Simulation summary

PBEsol + Kubo-Greenwood predicts that a random distribution of Ta on the Ti sublattice of orthorhombic TiSi2 (space group Fddd) (6.2 defects per 100 lattice sites, i.e. 19% of the Ti sublattice, static lattice, directionally averaged) (remark: the extrapolation to zero broadening is over 20% unsure; may be somewhat high, as the method gives the perfect crystal a resistivity too) has a residual resistivity of 7.6 μΩ cm and a residual resistivity per defect concentration of 1.2 μΩ cm per % of sites.

PBEsol + Kubo-Greenwood predicts that randomly placed Ta atoms on Sc sites in Al3Sc (space group Pm-3m) (12.0 per 100 lattice sites, or 48% of the Sc sites, atoms at rest, averaged over directions) has a residual resistivity of 32.7 μΩ cm and a residual resistivity per defect concentration of 2.7 μΩ cm per % of sites.

r2SCAN + Kubo-Greenwood on PBEsol geometries gives a-Mo36Si54O10 (melt-quench model, fixed atomic positions) (remark: this method missed its lab check on glasses; the true value may be far higher, owing to localization; glasses richer in Si come out far too low; its elements have begun to separate, so it may depend on the cell's size; a learned potential made the glass) a residual resistivity of 344 μΩ cm.

LDA + Kubo-Greenwood on PBEsol geometries predicts that a random distribution of W on the Al sublattice of tetragonal CuAl2 (space group I4/mcm) (11.9 defects per 100 lattice sites, i.e. 18% of the Al sublattice, static lattice, directionally averaged) (remark: a cell changed shape, which a film might not allow) has a residual resistivity of 119 μΩ cm and a residual resistivity per defect concentration of 10 μΩ cm per % of sites.

r2SCAN + Kubo-Greenwood on PBEsol geometries gives anti-site disordering in trigonal Pt2Al3 (space group P-3m1) (long-range order parameter S = 0.00, with 1 fully ordered and 0 fully disordered, static lattice, directionally averaged) (remark: not checked against measurements; the lattice partly rebuilt itself on relaxing; a cell changed shape, which a film might not allow; not fully relaxed) a residual resistivity of 164 μΩ cm.

LDA + Kubo-Greenwood on PBEsol geometries gives a random distribution of Cr on the Mo sublattice of cubic Mo (space group Im-3m) (25.0 per 100 host sites, ferromagnetic initial configuration, static lattice, directionally averaged, two-current model) (remark: spin mixing could raise it; functionals differ widely on it; from only two cells) a residual resistivity of 3.5 μΩ cm and a residual resistivity per defect concentration of 0.14 μΩ cm per % of sites.

LDA + Kubo-Greenwood on PBEsol geometries predicts that a-Ru50Ti50 (melt-quench model, fixed atomic positions) (remark: the same calculation in r2SCAN missed its lab check on glasses; a learned potential made the glass) has a residual resistivity of 155 μΩ cm.

PBEsol + Kubo-Greenwood gives a random distribution of Nb on the Al sublattice of cubic Al (space group Fm-3m) (5.8 defects per 100 lattice sites, static lattice, directionally averaged) a residual resistivity of 41.8 μΩ cm and a residual resistivity per defect concentration of 7.2 μΩ cm per % of sites.

PBEsol + Kubo-Greenwood gives a random distribution of interstitial oxygen in cubic Mo3Si (space group Pm-3n) (12.0 defects per 100 lattice sites, static lattice, directionally averaged) (remark: not checked against measurements; the interstitials may not be on their most stable site; another site could change it twofold or more) a residual resistivity of 109 μΩ cm and a residual resistivity per defect concentration of 9.1 μΩ cm per % of sites.

LDA + Kubo-Greenwood on PBEsol geometries gives a random distribution of In on the Ir sublattice of cubic Ir (space group Fm-3m) (12.0 defects per 100 lattice sites, static lattice, directionally averaged) a residual resistivity of 53.7 μΩ cm and a residual resistivity per defect concentration of 4.5 μΩ cm per % of sites.

PBEsol + Kubo-Greenwood predicts that a random distribution of Cu on the W sublattice of hexagonal WC (space group P-6m2) (11.8 defects per 100 lattice sites, i.e. 24% of the W sublattice, static lattice, directionally averaged) has a residual resistivity of 255 μΩ cm and a residual resistivity per defect concentration of 22 μΩ cm per % of sites.

PBEsol + Kubo-Greenwood gives anti-site disordering in orthorhombic CaSi (space group Cmcm) (long-range order parameter S = 0.75, with 1 fully ordered and 0 fully disordered, static lattice, directionally averaged) (remark: not checked against measurements; the true value may be far higher, owing to localization; the host has few or slow carriers, so it may be off severalfold; the lattice partly rebuilt itself on relaxing; a cell changed shape, which a film might not allow) a residual resistivity of 536 μΩ cm.

LDA + Kubo-Greenwood on PBEsol geometries predicts that a random distribution of Ti on the W sublattice of cubic W (space group Im-3m) (12.0 defects per 100 lattice sites, static lattice, directionally averaged) (remark: the extrapolation to zero broadening is over 20% unsure; spin-orbit coupling, which is left out, would probably raise it) has a residual resistivity of 10.9 μΩ cm and a residual resistivity per defect concentration of 0.91 μΩ cm per % of sites.

r2SCAN + Kubo-Greenwood on PBEsol geometries predicts that anti-site disordering in orthorhombic ZrSi2 (space group Cmcm) (long-range order parameter S = 0.49, with 1 fully ordered and 0 fully disordered, static lattice, directionally averaged) (remark: not checked against measurements; the lattice partly rebuilt itself on relaxing; a cell changed shape, which a film might not allow; not fully relaxed) has a residual resistivity of 177 μΩ cm.